Calculations on NH3 on F-precovered Mo(321) (7.2 F/nm²) (cell cross-section 1.11 nm^2) with optB88-vdW//rev-vdW-DF2 (remark: the same calculation in rev-vdW-DF2 missed its lab check on clean surfaces) yield an adsorption energy (negative if bound) of -1.38 eV and a change in adsorption energy from the clean surface (positive if weaker) of -0.19 eV.

With r2SCAN+rVV10, we obtain for MgCp2 adsorbed on α-cristobalite SiO2(101) with 4.9 Si-CH3 per nm² (molecular adsorption, coverage 0.61 nm⁻²) (remark: not checked against measurements) an adsorption energy (negative if bound) of -0.51 eV.

Calculations on SF6 on fluorinated m-HfO2(-111), surface F density 18.3 × 10¹⁴ cm⁻² (molecular adsorption, coverage 0.76 nm⁻²) with rev-vdW-DF2//r2SCAN+rVV10 (remark: not checked against measurements; the surface is metastable, as it has a lower form) yield an adsorption energy (negative if bound) of -0.20 eV.

With RPBE-D3//r2SCAN+rVV10, we obtain for H2O2 adsorbed on fluorinated wurtzite ZnO(10-10), with 11.9 F per nm² (coverage 0.75 per nm², intact) (remark: not checked against measurements; the surface is metastable, as it has a lower form) an adsorption energy (negative if bound) of -0.79 eV.

Calculations on N2 adsorbed on Co(0001) with RPBE//rev-vdW-DF2 (remark: the same calculation in rev-vdW-DF2 missed its lab check) yield an adsorption energy (negative if bound) of -0.12 eV and a formation energy (against NH3(g) and H2(g)) of 1.49 eV.

Calculations on H2O on chlorinated rutile TiO2(110) (2.6 terminal Cl and 2.6 bridging Cl per nm²) (molecular adsorption, coverage 0.87 nm⁻²) with RPA+rSE@PBEsol//r2SCAN+rVV10 (remark: not checked against measurements; depends on the slab's thickness) yield an adsorption energy (negative if bound) of -1.40 eV.

Calculations on H2O on AlN(0001) covered by F at three-quarters of a monolayer, counted per top Al atom (molecular adsorption, coverage 1.00 nm⁻²) with RPBE-D3//r2SCAN+rVV10 (remark: not checked against measurements; the slab has an unscreened polarization field; a bond of the surface opens) yield an adsorption energy (negative if bound) of -1.98 eV.

Calculations on Ta(NtBu)(NEt2)3 adsorbed on a free monolayer of MoS2, with one top S in 16 missing (coverage 0.72 per nm², intact) with rev-vdW-DF2//r2SCAN+rVV10 (remark: not checked against measurements; the gap nearly closes, so it's sensitive to the cell and method) yield an adsorption energy (negative if bound) of -1.05 eV.

Calculations on NH2 on 1 ML OH-capped 4H-SiC(0001) (one OH atop each top Si) (molecular adsorption, coverage 1.02 nm⁻²) with ωB97M-V//r2SCAN+rVV10 (remark: not checked against measurements; an idealized termination) yield an adsorption energy (negative if bound) of -0.27 eV.

Calculations on O3/Ir(111) with RPBE//rev-vdW-DF2 (remark: the same calculation in rev-vdW-DF2 missed its lab check; some starts fell apart, so it may be short-lived) yield an adsorption energy (negative if bound) of -1.75 eV and a formation energy (against H2O(g) and H2(g)) of 6.82 eV.

Calculations on EtOH adsorbed on β-Si3N4(0001) with 6.0 NH2 and 6.0 NH per nm² (molecular adsorption, coverage 0.67 nm⁻²) with RPA@PBEsol//r2SCAN+rVV10 (remark: not checked against measurements) yield an adsorption energy (negative if bound) of -0.42 eV.

With r2SCAN+rVV10//rev-vdW-DF2, we obtain for surface-bound SiF4 on (10-11)-oriented hexagonal MoSi2 with silicon termination (remark: the same calculation in rev-vdW-DF2 missed its lab check) an adsorption energy (negative if bound) of -0.26 eV and a formation energy (against HF(g), SiH4(g) and H2(g)) of -5.80 eV.